CF3CHO adsorbed on Ru(0001) by optB88-vdW//rev-vdW-DF2 (remark: the same calculation in rev-vdW-DF2 missed its lab check) → binding energy to the surface (negative if bound) -1.62 eV, E_form using H₂O, CH₄, HF and H₂ gases as references 3.06 eV
a-HfO₂ (6.7 OH/nm²), reaction [C5H7O2]* + HfCp2Me2 → Me* + [C5H7O2]Hf(C5H5)2Me* (HfCp2Me2 = bis(cyclopentadienyl)dimethylhafnium) at a full inhibitor layer of acetylacetone (enol) (bound by Hacac + OH* → C5H7O2* + H2O; 3.3 per nm²), 1.19 nm² cell, gas at 10 Pa by transition-state theory on ωB97M-V//r2SCAN+rVV10 (remark: not checked against measurements; a higher saddle may lie on the way; an unconfirmed saddle; one patch of a glass that a learned potential made; with estimated vibrations) → Arrhenius activation energy of the reaction from the adsorbed state at 250 °C 1.75 eV, log k (base 10, k in s⁻¹) for the surface reaction from the adsorbed state at 250 °C -5.6, log10 of the site-normalised forward rate (s⁻¹) at 250 °C, reverse step neglected -13.1
5-layer stack of BN in Ab Ba Ac Ca Ac stacking, sites lettered from the bottom, anions in capitals by HSE06 on r2SCAN+rVV10 geometries (remark: not checked against measurements) → computed electronic band gap 5.47 eV
monoclinic Al₃YN₄ (space group Cm), As_{Al} center, an ordered alloy, on the 2a site with 4 N neighbours at a mean 1.96 Å by HSE06 → highest stable charge state 2 e
polar Pca2_1 Hf₀.₅Zr₀.₅O₂(001) slab between the (110) faces of two tungsten electrodes shorted together, 8 cation planes thick, ordered alloy, bcc W strained to fit the film, abrupt single-domain model, polarization counted from cubic fluorite, with 1/2 O removed and 1/2 F added for each outermost cation at its top interface, polarized away from the top interface by PBEsol with a finer k-mesh on r2SCAN+rVV10 geometries (remark: not checked against measurements; includes any change in the interface's reconstruction) → energy change from the stoichiometric interface (relative to O2 and F2 at 0 K, uncorrected) 0.65 eV per O replaced
otherwise H-saturated 4H-SiC(11-20), reaction H2(g) + Cl* → H* + HCl(g) (exchange with a surface group; the two bonds swap partners) at a surface Si atom, a neighbouring C bears H, 1.07 nm² cell by r2SCAN+rVV10 (remark: not checked against measurements) → ΔE_ads before reaction (negative if bound) -0.05 eV, ΔE_rxn from the separated reactants to the separated products 1.01 eV, reaction energy to the adsorbed product state, referenced to the separated reactants, before desorption 0.83 eV, desorption energy E_des (gaseous product) 0.18 eV
pristine Mo(110), reaction Ta(NtBu)(NMe2)3 → Ta(NtBu)(NMe2)2* + NMe2* (Ta(NtBu)(NMe2)3 = (tert-butylimido)tris(dimethylamido)tantalum), 1.12 nm² cell, gas at 10 Pa by transition-state theory on r2SCAN+rVV10 (remark: this method missed its lab check on sticking probabilities; the product can fall back, so it assumes a further step that takes 1 s) → log₁₀ of the net reaction rate per surface site (s⁻¹) at 150 °C, side reactions ignored 4.1, log₁₀ of the net reaction rate per surface site (s⁻¹) at 250 °C, side reactions ignored 4.0, log₁₀ of the net reaction rate per surface site (s⁻¹) at 350 °C, side reactions ignored 3.7, log₁₀ of the net reaction rate per surface site (s⁻¹) at 450 °C, side reactions ignored 3.5
reaction W(OH)₄(g) + e⁻ → W(OH)₃(g) + OH⁺(g) + 2e⁻ by PBE0-D3(BJ)//ωB97X-D3(BJ) (remark: not checked against measurements; a ground state's spin is unsure) → thermochemical threshold Eth(0 K) 17.18 eV
amorphous phase of In-Ga-Zn-O with 1:3:6 cation stoichiometry, Zn atom (neighbours O at 1.89, 2.07 and 2.10 Å; nearest metal Ga at 2.79 Å; 1.72 Å from the defect) at an O vacancy (charge +1; the missing O was bonded to 1 Ga and 2 Zn; nearest metals Zn at 1.7 Å, Ga at 1.7 Å, Zn at 2.3 Å, Zn at 2.6 Å and Ga at 3.3 Å) by HSE06 on r2SCAN geometries (remark: a learned potential made the glass; this form is never the stable one in HSE06) → s contribution to the local spin moment in the PAW sphere 0.048 electrons, p-electron spin moment of the atom within its PAW sphere 0.045 electrons, d spin density integrated over the atom's PAW sphere 0.009 electrons
gaseous SiH(NMe2)2, name: bis(dimethylamido)hydridosilicon by B2GP-PLYP-D3(BJ)//ωB97X-D3(BJ) (remark: not checked against measurements) → ionisation energy (vertical) 6.60 eV, IP_ad 5.33 eV, vertical electron affinity EA_v 0.15 eV, adiabatic electron affinity (AEA) 0.92 eV, anion VDE 1.84 eV
coincidence interface of B20 CoSi(001) with bcc Ta(110), matched at 6:15 surface cells, rotated by 1°, Ta strained by 2.7% and -3.2% by r2SCAN (remark: not checked against measurements; an idealized interface; the interface was relaxed in a higher electronic state; its electronic or magnetic state is unsure) → energy per unit area to cleave the CoSi just behind its interfacial layer 3.12 J m⁻²
a-SiO₂ (4.1 OH/nm²), reaction O-H* + Mo(PhEt)2 → O-Mo(PhEt)(PhEt·H)* (Mo(PhEt)2 = bis(ethylbenzene)molybdenum) at a full inhibitor layer of trimethoxy(propyl)silane (bound by Si(nPr)(OMe)3 + H* → SiC5H13O2* + CH4O; 2.8 per nm²), less one molecule per cell,, 1.45 nm² cell, gas at 10 Pa by transition-state theory on rev-vdW-DF2//r2SCAN+rVV10 (remark: not checked against measurements; a spectator ligand has slipped on or left its metal; an unconfirmed saddle; one patch of a glass that a learned potential made; the slab has a lower form; with estimated vibrations) → base-10 logarithm of the reverse rate coefficient in s⁻¹ at 250 °C 9.5
TiN(111) covered by a complete O layer continuing the N sublattice, with H on one third of the O atoms, reaction O-H* + HfCp2Cl2 → O-Hf(C5H5)2Cl* + HCl (HfCp2Cl2 = dichlorobis(cyclopentadienyl)hafnium), 0.93 nm² cell by RPBE//r2SCAN+rVV10 (remark: not checked against measurements) → ΔE_rxn (separated reactants → adsorbed products) 2.09 eV, ΔE_rxn (separated reactants → separated products) 2.02 eV, desorption energy E_des of the gas-phase product -0.07 eV
gaseous GeH2FCl⁺, doublet, cation of: chlorofluorogermane by ωB97X-D3(BJ) → q_Hirshfeld(Ge) 0.67 e, q_Hirshfeld per H atom 0.04 e, q_Hirshfeld(F) -0.17 e, q_Hirshfeld(Cl) 0.41 e, Hirshfeld spin density on Ge 0.03, Hirshfeld spin population per H atom 0.02
the gas-phase dissociative electron attachment e⁻ + Al(SH)2 → Al(SH)⁻ + SH by ωB97M-V//ωB97X-D3(BJ) (remark: not checked against measurements) → thermochemical threshold Eth(0 K) 1.96 eV
Cl on S's site in free-standing monolayer PdS2 (pentagonal) by rev-vdW-DF2 (remark: not checked against measurements) → charge-neutral formation energy with respect to Cl₂ gas and α-sulfur 0.43 eV
gaseous ScF3, name: scandium trifluoride by PBE0-D3(BJ)//ωB97X-D3(BJ) (remark: not checked against measurements) → ionisation energy (vertical) 13.61 eV, vertical electron affinity EA_v 0.88 eV, adiabatic electron affinity (AEA) 1.05 eV, anion VDE 1.34 eV
removal of one hydrogen atom from an isolated RhH₃ molecule to leave RhH₂ by r2SCAN-D4//ωB97X-D3(BJ) (remark: not checked against measurements) → energy required to break the bond at T = 0 K 2.92 eV
wurtzite AlN alloyed with Er at 33.3% of the cation sites, stress-free, one quasi-random Al32Er16N48 cell by r2SCAN (remark: the same calculation in r2SCAN+rVV10 missed its lab check) → square of the thickness-mode electromechanical coupling factor kt 13.4 %
isolated neutral Cl–K atom pair, lowest electronic state found, head-on collision, by centre-of-mass energy by scalar-relativistic MP2 (remark: not checked against measurements) → minimum interatomic separation R_min in a collision at 1 eV 1.852 angstrom, minimum interatomic separation R_min in a collision at 3 eV 1.768 angstrom, minimum interatomic separation R_min in a collision at 10 eV 1.575 angstrom, minimum interatomic separation R_min in a collision at 30 eV 1.284 angstrom, minimum interatomic separation R_min in a collision at 100 eV 0.968 angstrom, minimum interatomic separation R_min in a collision at 300 eV 0.710 angstrom
C vacancy close to the SiO₂/4H-SiC interface, SiO₂ covering both polar faces of the 4H-SiC, 1.3 Å into the 4H-SiC from interface 1, the Si face, (0001), of 4H-SiC against SiO2, at a site bonded to 4 Si by TASK (remark: one site in one model; shallow levels aren't counted; the defect moves or rebonds away from this site; includes a wider rearrangement of the stack) → favoured charge state with the Fermi energy at the 4H-SiC VBM 2 e, stable charge state at the CBM of 4H-SiC -2 e
Si(111):H (1 H per top Si), etch step (*Si)GeH2F → *SiF + GeH2(g) (GeH2 leaving), 1.15 nm² cell by HSE06-D3(BJ)//r2SCAN+rVV10 with a ωB97M-V cluster correction (remark: r2SCAN+rVV10 missed its lab check on desorption) → net energy change of the reaction ending in isolated products 1.46 eV
gas-phase dissociative ionization e⁻ + SiMe3Br → SiMe2Br + CH3⁺ + 2 e⁻ by ωB97M-V//ωB97X-D3(BJ) (remark: not checked against measurements) → thermochemical threshold Eth(0 K) 13.74 eV
coherently strained V on Co(0001), 1 monolayer by r2SCAN+rVV10 → workfunction 5.69 eV, d_min between first-ML atoms and substrate Co 2.60 angstrom, average Bader charge of the first-layer atoms 0.22 e, absolute Hirshfeld spin moment per atom of the top layer 0.34 Bohr magnetons, top-layer εd relative to EF 0.64 eV